First-principles data

Formula & Method & Remark & Result \\
\hline
surface decomposition of Ir(CH$_{2}$CHCH$_{2}$)* to Ir* + CH$_{2}$CHCH$_{2}$* over Ir(111) & rev-vdW-DF2 & - & length of the breaking Ir-C bond in the transition state 2.22 Å; magnitude of the TS imaginary frequency with the slab atoms held fixed 121 1/cm; net atomic Bader charges summed over the adsorbate in the transition state -0.12 e; ZPE(TS) − ZPE(reactant state) -0.07 eV \\
formation of adsorbed CH$_{3}$CHCH$_{2}$ from Ir(CH$_{2}$CHCH$_{2}$)* and H*, leaving Ir*, on Al/Ir-terminated IrAl(110) & rev-vdW-DF2 & a much lower path may exist & length of the breaking Ir-C bond in the transition state 2.25 Å; d(C–H) at the transition state for the incipient bond 1.47 Å; magnitude of the TS imaginary frequency with the slab atoms held fixed 746 1/cm; net atomic Bader charges summed over the adsorbate in the transition state -1.12 e; ZPE(TS) − ZPE(reactant state) -0.04 eV \\